CrIr2 (C2/m) was studied in DFT-LDA, where its enthalpy of formation equals -0.2 eV/atom.
Within rSCAN, AgRbSn2O3 (R-3m) is found to have a harmonic mean of the directional hole effective masses of 0.251 m₀.
Within DFT (r2SCAN), CoIrSb2O8 (P-1) (-1.5% equibiaxial strain in (010)) is found to have a volume of 11 Å^3/atom.
Rh3Ni3Ag2Al8 (P4/mmm) was studied in PET-OMat-S (machine-learned potential), where its stiffness matrix element C44 equals 93.52 GPa, its Poisson's ratio (Voigt–Reuss–Hill average) equals 0.333, its isotropic aggregate VP equals 5.672 km s⁻¹, its aggregate shear-wave velocity VS equals 2.841 km s⁻¹ and its ΘD (elastic) equals 396.4 K.
KAgBa2Sb2 (P-6m2) was studied in DFT (PBEsol), where its enthalpy of formation equals -0.6 eV/atom.
RhCo3Al4 (P4/mmm) was studied in MACE-MPA-0 (machine-learned potential), where its softest optical mode frequency at q = 0 (negative if unstable) equals 106.6 cm-1.
Cd5ZnSe5Te (P3) was studied in ωB97X, where its calculated VBM–CBM gap equals 5.6 eV.
Mo2O2ICl7 (P1) (-1.5% equibiaxial strain in (100)) was studied in r2SCAN+rVV10, where its calculated VBM–CBM gap equals 0.7 eV.
Within PBEsol+DMFT, SrRh2S6 (P-31m) is found to have a largest persistent d-electron local moment in the paramagnet of 0.118 Bohr magnetons, a maximum instantaneous local moment of a d shell of 1.228 Bohr magnetons and a quasiparticle mass enhancement factor m*/mb of 1.100.
Within DFT (r2SCAN), Pd7Ag (Fm-3m) is found to have a bulk modulus K of 172 GPa.
WTiO4 (I41md) (+2.4% equibiaxial strain in (001)) was studied in r2SCAN+rVV10, where its calculated VBM–CBM gap equals 0.0 eV.
LaPd6As (P4/mmm) was studied in DFT (r2SCAN), where its ρ equals 10.45 g cm⁻³, its ⟨dNN⟩ equals 2.775 Å, its unit-cell parameter a equals 4.179 Å, its lattice parameter c equals 7.758 Å and its mean As-site bond distance (CN = 12) equals 2.795 Å.
delafossite AgInO2 (R-3m) was studied in DFT (r2SCAN), where its CBM effective mass equals 0.31 m₀.
Y3FeGa5 (P-62m) was studied in DFT-LDA, where its calculated VBM–CBM gap equals 0.0 eV.
vanadium disulfide (VS2) (P63mc) was studied in TPSS, where its mean density of states in a window of roughly ±0.2 eV centred on EF equals 0.738 states/eV per atom.
Within DFT (PBEsol), CrMn2 (Fd-3m) (on the lattice of WMn2) is found to have a mean density of states in a window of roughly ±0.2 eV centred on EF of 1.647 states/eV per atom and a highest spin moment of any atom of 0.000 Bohr magnetons.
Within HSE12, BaMgAg2Al (I-4m2) (+1% uniaxial strain along [110]) is found to have a mean density of states in a window of roughly ±0.2 eV centred on EF of 0.383 states/eV per atom.
C10H14O4Ni (P-1) was studied in r2SCAN+rVV10, where its calculated VBM–CBM gap equals 1.8 eV.
CoNi2Ga (P4/mmm) (-2% equibiaxial strain in (001)) was studied in DFT (PBEsol), where its calculated VBM–CBM gap equals 0.0 eV.
Within DFT-LDA, a sheet of ScAlCl6 is found to have an ionisation energy of 8.2 eV.
Within DFT (r2SCAN), In3AlGa2P3Sb3 (P31m) is found to have a volume of 27 Å^3/atom.
Al3S4 (P-43m) was studied in hybrid DFT (HSE06), where its mean density of states in a window of roughly ±0.2 eV centred on EF equals 0.284 states/eV per atom.
Fe4Co8In3Ga (Pm-3m) was studied in MACE-MPA-0 (machine-learned potential), where its enthalpy of formation equals 0.0 eV/atom.
Within DFT (PBEsol), Hg2BeSeTe2 (P3m1) is found to have an enthalpy of formation of -0.1 eV/atom.